Simulation summary

Within PBE, BaSrPb2S4O16 [Pm] is found to have an average distance from Ba to its 10 nearest neighbors of 2.882 angstrom and an average distance from Sr to its 10 nearest neighbors of 2.795 angstrom.